Computed values

When an In atom (bonded to 6 O; to 5 O without the defect; 3.71 Å from the defect) at an O vacancy (charge +2; the missing O was bonded to 3 In; nearest metals In at 2.3 Å, In at 2.4 Å, In at 2.5 Å, Zn at 3.2 Å and In at 3.4 Å) in a-InGaZnO (In:Ga:Zn = 2:1:2) is calculated with DFT-r2SCAN (remark: such values missed their lab check, which had only other elements; a learned potential made the glass; includes a lasting rearrangement of the glass), the quadrupole coupling C_Q of ¹¹⁵In is -230 MHz and the field-gradient asymmetry η is 0.82.
When polar orthorhombic (Pca21) HfO2 with Gd on 12.5% of the cation sites and compensating vacancies on 3.12% of the O sites (in-plane lattice fixed to the polar phase's (001) plane at -2% biaxial strain, most stable orientation of this phase, one Hf28Gd4O62 special quasirandom structure) is calculated with DFT (LDA) (remark: not checked against measurements), the shortest edge of the pseudocubic cell is 4.923 Å, the middle edge of the pseudocubic cell is 5.094 Å and the longest edge of the pseudocubic cell is 5.239 Å.
When Mo adatom on Si-precovered (17.7 per nm²), Si-terminated Mo3Si(110) (1.35 nm² of surface per periodic cell) is calculated with r2SCAN+rVV10//rev-vdW-DF2 (remark: the same calculation in rev-vdW-DF2 missed its lab check on clean surfaces; the surface itself rearranges; an adsorbed state may be short-lived; the search may have missed a lower arrangement of the layer), the formation energy (against Mo(s)) is 0.47 eV and the change in adsorption energy from the clean surface (positive if weaker) is -0.79 eV.
We ran ωB97M-V/SMD//B3LYP-D4 on aqueous HF attack breaking the Si-O bond of Si(C6H5)(OH)2-OSiH3 (cluster model of a low-k dielectric film or a silane monolayer) (3 added explicit waters, c(etchant) = 1 mol/L, along the associative path) (remark: this method missed its lab check; in ωB97M-V/SMD it lies below a neighboring minimum, so is no barrier from that side) and found that its Gibbs energy of the second transition state relative to the separated reactants (H transfer, 25 °C) is 38.7 kJ/mol.
When the aqueous cleavage of the Si-O bond of Si(OH)-O at a corner of the cage Si4O6, whose other corners bear H (a cluster model of SiO2) by water (helped by H3PO4) (3 added explicit waters, c(etchant) = 1 mol/L, along the associative path) is calculated with LC-ωPBE-D3(BJ)/SMD//B3LYP-D4 (remark: this method missed its lab check), the Gibbs energy of the reactant complex relative to the separated reactants (25 °C) is 17.2 kJ/mol, the Gibbs energy of the first transition state relative to the separated reactants (Si-O forms, 25 °C) is 50.0 kJ/mol, the Gibbs energy of the intermediate relative to the separated reactants (adduct, 25 °C) is 39.3 kJ/mol, the Gibbs energy of the second transition state relative to the separated reactants (Si-O breaks and 2 H transfers, 25 °C) is 56.0 kJ/mol and the Gibbs energy of the product complex relative to the separated reactants (25 °C) is -36.9 kJ/mol.
When an As vacancy near the heterointerface of In0.5Ga0.5P grown pseudomorphically on GaAs(001) (7.7 Å from interface 1 on the GaAs side, site with 4 Ga neighbors) is calculated with DFT-HSE06 (remark: one site in one model), the net spin moment (charge state +1) is 0.00 μB and the shortest distance across the vacancy, Ga-Ga (charge state +1) is 2.96 Å.
When an O atom (bonded to 3 Ga and 1 Zn; 2.43 Å from the defect) at an O vacancy holding one H (charge -1; as H on metal; the missing O was bonded to 2 In and 1 Zn; nearest metals In at 1.8 Å, In at 1.9 Å, Zn at 2.2 Å, Ga at 2.8 Å and Ga at 3.0 Å) in InGaZnO4 in the amorphous phase is calculated with DFT-r2SCAN (remark: such values missed their lab check; a learned potential made the glass; the structure isn't a minimum in HSE06; it may ionize in a larger cell; metals trap two of the electrons, and in HSE06 such forms are almost never as stable as charge +1), the quadrupole coupling C_Q of ¹⁷O is 3.63 MHz and the field-gradient asymmetry η is 0.78.
We ran DFT-HSE06 on a pair made of an oxygen vacancy and a germanium atom occupying a silicon lattice site in low quartz (SiO2) (total magnetic moment 0 μB for q = +2 and 1 μB for q = +1) (remark: one charge is never the lowest (negative U); an unsure charge correction; the carrier changes its orbital on the way; one vibration describes it poorly; such barriers missed their lab check, and real ones can be far lower) and found that its classical capture barrier from the configuration-coordinate curves (hole capture at charge +1) is 0.01 eV and its Marcus capture barrier (hole capture at charge +1) is 0.01 eV.